Calculated properties

Within binary-encounter-Bethe (BEB) theory on G0W0 levels//ωB97X-D3(BJ), gaseous SbF5 (name: antimony pentafluoride) (remark: not checked against measurements) is found to have an electron energy at the peak of the ionisation cross section of 115 eV.
A $\mathrm{Ag_{Zr}}$ center in monoclinic ZrO$_{2}$ (charge +2, spin 1/2, about C1 symmetry, nucleus: Zr with 7 O at 2.03 to 2.28 Å, 2.17 Å from the atom with the most spin) was studied in PBEsol on HSE06 geometries (remark: a lower, rearranged state exists; the isotropic part is numerically unsure by about 3 MHz; the isotropic part lacks core polarization), where its isotropic component of the ⁹¹Zr hyperfine tensor equals 8.62 MHz.
Within r²SCAN+rVV10, single-layer SnS-type Sn$_{2}$STe with upper Sn/S and lower Sn/Te atoms (lowest form kept from a search in a 2×2 cell, on the polar form's lattice, space group Cmm2) (remark: not checked against measurements; the gap closes away from the polar form, so it's sensitive to the k-mesh; only roughly relaxed, and may have returned to the polar or another known form) is found to have an energy measured from that of the polar phase of 13.00 meV per 4-atom cell.
the complexation of aqueous Zr(OH)$_{4}$(H$_{2}$O)$_{2}$ by C$_{6}$H$_{15}$NO$_{3}$ to form Zr(C$_{6}$H$_{12}$NO$_{3}$)(OH)(H$_{2}$O) plus 4 H$_{2}$O (ligand, in any protonation state: triethanolamine) was studied in ωB97M-V/SMD//B3LYP-D4 with no outer waters (remark: not checked against measurements, and ωB97M-V/SMD's mean absolute error on binding constants is 9.3 log units), where its log_10 K (25 °C) equals 7.3 and its Δ$_{r}$G° at 25 °C equals -42.0 kJ mol⁻¹.
Within rev-vdW-DF2, BH$_{3}$(ads) on Cl-precovered Mo(321) with an Cl areal density of 7.2 × 10^14 cm⁻² (A = 1.11 nm²) (remark: the layer rearranges into a higher form than its reference, and a lower one may exist) is found to have a q$_{Bader}$(ads) of -0.78 e, an adsorption-induced work function shift Δφ of -0.13 eV and a top harmonic vibrational frequency of the adsorbed species of 2069 1/cm.
An O atom (bonded to 3 In and 1 Zn; 3.08 Å from the defect) at interstitial H (charge -1; as H on metal; nearest metals In at 1.8 Å, In at 2.7 Å, Zn at 2.8 Å, Zn at 2.9 Å and Zn at 3.5 Å) in amorphous In-Ga-Zn oxide (In:Ga:Zn = 2:1:1) was studied in r2SCAN (remark: not checked against measurements; a learned potential made the glass; usually not the lowest form at this charge; without the cell's charged background, about 0.2 eV higher per unit of positive charge; with the core hole its sign may differ), where its initial-state O 1s core-level shift (CLS) from the mean O binding energy in the defect-free film equals 0.38 eV and its initial-state O 1s core-level binding energy shift relative to the same atom in the defect-free structure equals 0.10 eV.
Within ωB97M-V//r²SCAN+rVV10, the etch reaction ScF3(s) + NH3(g) → ScF2(NH2)(g) + HF(g) of solid ScF$_{3}$ [Pm-3m] (remark: only r2SCAN+rVV10 has a lab check's verdict) is found to have an energy of the overall reaction per atom removed of 5.03 eV.
A $\mathrm{Mo_{C}}$ center in cubic diamond (C) (q = +1, 1 unpaired spin) was studied in PBEsol (partly with r²SCAN force constants) + T-matrix (remark: not checked against measurements; leaves out scattering by the defect's spin or reorientation; rough, as its electronic state depends on the k-points; sensitive to a small gap between the defect's levels), where its lowest phonon scattering resonance frequency (sharp or broad) from phase-shift analysis equals 2.8 THz.
Within r2SCAN, HfO2 [Pca21] (polar orthorhombic structure, axes b < c < a, in shear on (001) along [010], other stresses relaxed) (remark: not checked against measurements; the crystal gives way abruptly) is found to have a critical engineering shear strain at the stress peak of 10.9 %.
Within r²SCAN molecular dynamics, the recoil ejection of O from the surface of fluorinated bixbyite-phase In$_{2}$O$_{3}$ (111) surface with 3.4 bridging F per nm² (θ = 50° from the outward normal, φ random over open azimuths, O with 3 O-In surface bonds sitting 0.63 Å beneath the highest atom, E$_{R}$ = 7.463 eV, 1.78 nm² cell, T = 0 K, one trajectory) is found to have a potential energy change at 9.05 fs of 2.20 eV, a potential energy change at 17.58 fs of 3.50 eV, a potential energy change at 26.25 fs of 4.48 eV, a potential energy change at 38.73 fs of 5.44 eV, a potential energy change at 54.97 fs of 5.96 eV and a potential energy change at 84.12 fs of 6.14 eV.
Within DD-r²SCAN, the $\mathrm{Zn_{Al}}$-$\mathrm{H_{i}}$ complex in α-Al$_{2}$O$_{3}$ [R$\bar{3}$c] (N↑ − N↓ equivalent to 1 μB at q = -1 and 0 μB at q = -2) (remark: one charge is never the lowest (negative U); the pair isn't bound at some charges; such values missed their lab check) is found to have a vertical luminescence energy for conduction-band electron capture, initial defect charge -1 of 1.48 eV, an E$_{opt}$ (vertical), electron photoionization to the conduction band from charge -2 of 5.98 eV, a vertical emission energy for radiative capture of a hole by the defect in charge state -2 of 4.17 eV and a vertical excitation energy from the VBM to the defect level, initial charge state -1 of 8.67 eV.
Within TASK, an O vacancy near an interface of the ZrO$_{2}$/SiO$_{2}$/Si(001) stack (d = 1.8 Å on the amorphous ZrO$_{2}$ side of interface 3 (second SiO$_{2}$/ZrO$_{2}$ interface), coordinated by 3 Zr) (remark: one site in one model; a lower structure may be missing; the same calculation in HSE06 missed its lab check) is found to have an effective Hubbard correlation energy U of the defect at charge +1 of 0.28 eV.
Within rev-vdW-DF2, the band of the N-C stretch of CH3 bonded to N (mixed with the N-C stretch of CH2 bonded to C and N; the higher in wavenumber of 2 such; one mode per cell) at the reacting site after the step O-H* + Hf(NEtMe)4 → O-Hf(NEtMe)3* + HNEtMe on (101) surface of α-cristobalite SiO$_{2}$ with 4.9 Q³ silanols/nm² (simulation cell of 1.6 nm²) (remark: not checked against measurements; the product may have lower forms) is found to have an I$_{IR}$ per cell (E ⊥ surface) of 12 km/mol.
Within r2SCAN, an O atom (bonded to 2 In, 1 Ga and 1 Zn; 2.50 Å from the defect) at interstitial H (charge -1; as H on metal; nearest metals Ga at 1.7 Å, Ga at 1.9 Å, Ga at 2.8 Å, Ga at 2.9 Å and In at 3.3 Å) in amorphous indium gallium zinc oxide with an atomic ratio of In:Ga:Zn = 3:2:1 (remark: not checked against measurements; a learned potential made the glass; usually not the lowest form at this charge; without the cell's charged background, about 0.2 eV higher per unit of positive charge; with the core hole its sign may differ) is found to have an initial-state O 1s core-level shift (CLS) from the mean O binding energy in the defect-free film of -0.28 eV and an initial-state O 1s core-level binding energy shift relative to the same atom in the defect-free structure of -0.17 eV.
Within r²SCAN ΔSCF, the nearest metal to an H on metal at an O vacancy holding one H (charge +1) in amorphous Ga-Zn-O with Ga:Zn = 1:1 (remark: not checked against measurements; a learned potential made the glass; without the cell's charged background, about 0.2 eV higher per unit of positive charge; some sites include a lasting rearrangement of the glass) is found to have an average Zn 2p binding energy shift for 10 sites occupied by Zn, with respect to the Zn average in the defect-free film of 0.32 eV, a lowest shift in Zn 2p core-electron binding energy (ΔCEBE) among 10 zinc sites, measured from the zinc mean in the defect-free film of -0.01 eV and a Zn 2p core-level binding energy shift relative to the Zn average in the defect-free film (maximum over 10 sites where the atom is Zn) of 0.68 eV.
the aqueous oxidation of the Ge-Ge bond of Ge(OGeH3)(GeH3)2-GeH3 (a cluster model of germanium under its native oxide) by HO2⁻ (extra explicit H2O: 3, etchant: 1 mol/L, reaction type: multistep oxidation) was studied in r²SCAN-D4/SMD//B3LYP-D4 (remark: this method missed its lab check; ωB97M-V's barriers for Ge and SiGe are far above those from measured etch rates), where its Δ‡G at 25 °C (greatest increase from the reactants or any preceding local minimum) equals 33.1 kJ mol⁻¹ and its per-bond log10 TST rate (rate in s⁻¹) for 1 M etchant at T = 25 °C equals 7.0.
the reaction CoCl2* → CoCl* + Cl* on Si-terminated CoSi2(111) precovered with 5.4 Co per nm² (1.12 nm² cell) was studied in harmonic transition-state theory on optB88-vdW//rev-vdW-DF2 (remark: the same calculation in rev-vdW-DF2 missed its lab check on clean surfaces' barriers), where its log10 k$_{f}$(200 °C) in s⁻¹ equals 8.0, its log10 k$_{f}$(300 °C) in s⁻¹ equals 8.8, its log10 k$_{f}$(400 °C) in s⁻¹ equals 9.4, its log10 of the reverse rate constant in s⁻¹ at 300 °C, per site at unit coverages equals 10.2 and its log10 of the reactive sticking coefficient at 300 °C equals 0.0.
The $\mathrm{Al_{Ga}}$-$\mathrm{Li_{Ga}}$ complex in beta-Ga$_{2}$O$_{3}$ (q = -2, 6-fold coordinated Ga site, host Ga–O bond lengths 1.94–2.07 Å) was studied in r2SCAN, where its Bader charge on a single Ga atom at 4.1 Å from the defect centre equals 1.99 e and its q$_{Bader}$(Ga) averaged over 2 atoms 4.5 Å from the defect center equals 1.99 e.
Within HSE06 (partly with r²SCAN force constants) + T-matrix and Boltzmann transport, Re on Ga's site in wurtzite GaN [P63mc] (charge +2, 2 unpaired electrons, no free-carrier scattering, 1e20 defects/cm³) (remark: the same calculation in r2SCAN missed its lab check on dopants that give free carriers; the defect's scattering is probably a little low; leaves out scattering by the defect's spin or reorientation; from a small supercell, whose images affect the defect strongly) is found to have an average inverse phonon lifetime due to defects at 1 THz of 0.19 ns⁻¹, an average inverse phonon lifetime due to defects at 1.5 THz of 1.3 ns⁻¹, an average inverse phonon lifetime due to defects at 2 THz of 6.8 ns⁻¹, an average inverse phonon lifetime due to defects at 3 THz of 160 ns⁻¹, an average inverse phonon lifetime due to defects at 4 THz of 77 ns⁻¹ and an average inverse phonon lifetime due to defects at 6 THz of 62 ns⁻¹.
Within r²SCAN with HSE06 band edges, a $\mathrm{Br_{N}}$ center in BN [F$\bar{4}$3m] (under the most favourable growth conditions for the dopant, Δμ_Br = -1.08 eV and Δμ_N = -2.63 eV relative to the elemental phases) (remark: not converged with the cell's size; not checked against measurements) is found to have a defect formation energy at the valence band maximum (q = +1) of 9.66 eV, a defect formation energy at the valence band maximum (q = 0) of 14.79 eV and a defect formation energy at the valence band maximum (q = -1) of 20.54 eV.
The etch step *Sn + *OH + HBr(g) → *Sn-Br + H2O(g) (HBr turning OH into H2O) on hydroxylated rutile SnO2(110), with 4.7 terminal OH and 4.7 bridging OH per nm² (in-plane cell area of 1.29 nm²) was studied in rev-vdW-DF2//r²SCAN+rVV10 (remark: not checked against measurements; a higher saddle may lie on the way; a lower path may exist; may be too low, as electrons may enter the slab's coarsely sampled conduction band; sensitive to the slab's thickness; the saddle covers only a later part of the step), where its activation energy relative to the start of the reaction path equals 0.55 eV.
Within r2SCAN, a Zn atom (bonded to 4 O; 3.19 Å from the defect) at two interstitial H from a split H2 (charge 0; as one H on metal and a hydroxyl; the metals nearest to either H are Zn at 1.6 Å, Zn at 2.4 Å, Zn at 2.5 Å, In at 2.6 Å and In at 2.7 Å) in amorphous In-Zn-O with In:Zn = 1:5 (remark: not checked against measurements; a learned potential made the glass; includes a lasting rearrangement of the glass; with the core hole its sign may differ) is found to have an initial-state Zn 1s core-level shift (CLS) from the mean Zn binding energy in the defect-free film of -0.25 eV and an initial-state Zn 1s core-level binding energy shift relative to the same atom in the defect-free structure of -0.12 eV.
An O atom (neighbours Ga at 1.86 Å (which has 4 O), Ga at 1.87 Å (5 O), Zn at 2.13 Å (4 O), In at 2.57 Å (7 O); 2.49 Å from the defect) at interstitial H (charge -1; as H on metal; nearest metals Zn at 1.7 Å, Ga at 1.9 Å, Zn at 2.4 Å, Ga at 2.5 Å and In at 3.4 Å) in amorphous indium gallium zinc oxide with an atomic ratio of In:Ga:Zn = 1:2:1 was studied in r2SCAN (remark: not checked against measurements; a learned potential made the glass; usually not the lowest form at this charge; without the cell's charged background, about 0.2 eV higher per unit of positive charge; with the core hole its sign may differ), where its initial-state O 1s core-level shift (CLS) from the mean O binding energy in the defect-free film equals -0.30 eV and its initial-state O 1s core-level binding energy shift relative to the same atom in the defect-free structure equals -0.52 eV.
Within r2SCAN, an O atom (bonded to 3 In and 1 Ga at 2.13 to 2.19 Å) in amorphous In-Ga-O with In:Ga = 2:1 (melt-quench model no. 8, without defects) (remark: such values missed their lab check; a learned potential made the glass; the sign means little, as η is near 1) is found to have an electric quadrupole coupling constant C_Q of the O-17 nucleus of 3.30 MHz and an electric-field-gradient (EFG) asymmetry η of 0.91.
ZrCp(NMe2)3 adsorbed on Si(100)-(2×1), with one F on each dimer atom (coverage 0.85 per nm², intact) was studied in r²SCAN+rVV10 (remark: not checked against measurements; at best metastable, as a reacted form is lower in r2SCAN+rVV10), where its binding energy to the surface (negative if bound) equals -1.51 eV.
An O atom (bonded to 2 In and 1 Ga; 3.56 Å from the defect) at an O vacancy with one H 2.9 Å away (charge -1; as H on metal; the missing O was bonded to 1 In and 2 Ga; the metals nearest to the vacant site are Ga at 1.4 Å, Ga at 1.6 Å, In at 2.2 Å, Ga at 2.8 Å and Ga at 3.5 Å) in amorphous In-Ga-Zn oxide (In:Ga:Zn = 2:3:1) was studied in r2SCAN (remark: such values missed their lab check; a learned potential made the glass; metals trap two of the electrons, and in HSE06 such forms are almost never as stable as charge +1), where its electric quadrupole coupling constant C_Q of the O-17 nucleus equals 5.31 MHz and its electric-field-gradient (EFG) asymmetry η equals 0.62.
Within LAK ΔSCF on r²SCAN geometries, a Zn atom (neighbours O at 1.92, 1.94 and 2.07 Å; H at 1.62 Å; nearest metal Zn at 2.73 Å; 1.62 Å from the defect) at an O vacancy holding one H (charge -1; as H on metal; the missing O was bonded to 1 In, 1 Ga and 2 Zn; nearest metals In at 2.0 Å, Zn at 2.0 Å, Zn at 2.1 Å, Ga at 2.2 Å and Zn at 3.4 Å) in amorphous In-Ga-Zn oxide (In:Ga:Zn = 1:1:2) (remark: not checked against measurements; a learned potential made the glass; metals trap two of the electrons, and in HSE06 such forms are almost never as stable as charge +1; without the cell's charged background, about 0.2 eV higher per unit of positive charge) is found to have a Zn 2p XPS binding energy shift vs. the mean over Zn atoms in the defect-free film of 0.17 eV.
Within optB88-vdW//rev-vdW-DF2, the decomposition of surface-bound SiH$_{3}$Cl to surface-bound SiH$_{2}$Cl and H on Si-terminated IrSi(011) (b < a < c) bearing an Ir precoverage of 19.1 per nm² (A = 1.57 nm²) (remark: the same calculation in rev-vdW-DF2 missed its lab check on clean surfaces' barriers; an adsorbed state may be short-lived; the saddle is mainly another motion than the bond's breaking) is found to have an activation energy of the reverse reaction from the separately adsorbed products of 2.08 eV.
a Pca2_1 ZrO$_{2}$ (001) slab in vacuum (6 cation layers) (polar along c, 1×2 in-plane supercell, 2 ion pairs adsorbed (OH⁻ on the positive side, H⁺ on the negative side), 2 substitutional lutetium on zirconium sites and 1 oxygen vacancy per 53 Å² supercell, dopants in the cation plane nearest the negative polar surface) was studied in PBEsol on r²SCAN+rVV10 geometries (remark: not checked against measurements), where its lutetium dissolution energy (bixbyite Lu$_{2}$O$_{3}$ in, monoclinic ZrO$_{2}$ out) equals -0.194 eV per Lu.
Within harmonic transition-state theory on RPBE//rev-vdW-DF2, Ir(CH$_{2}$CHCHCH)_ads → Ir_ads + CH$_{2}$CHCHCH_ads on iridium (100) is found to have a log10 k$_{f}$(200 °C) in s⁻¹ of 3.9, a log10 k$_{f}$(300 °C) in s⁻¹ of 5.5, a log10 k$_{f}$(400 °C) in s⁻¹ of 6.6 and a log10 of the reverse rate constant in s⁻¹ at 300 °C, per site at unit coverages of 5.0.
Within r²SCAN+rVV10 on r²SCAN geometries, a single interstitial Y atom in a-La$_{2}$O$_{3}$ (q = +3, cell-to-cell mean) (remark: not checked against measurements; a learned potential made the glass; a saddle is unconfirmed; the glass settles at the lowest site, which raises the barrier; a lower path may be missing) is found to have a barrier to diffuse 10 Å from its lowest-energy site of 5.66 eV.
A Zn atom (bonded to 4 O at 1.95 to 2.05 Å) in amorphous indium gallium zinc oxide with an atomic ratio of In:Ga:Zn = 2:1:3 (melt-quench model no. 3, without defects) was studied in HSE06 on r²SCAN geometries (remark: such values missed their lab check; a learned potential made the glass), where its ⁶⁷Zn C_Q equals -18.2 MHz.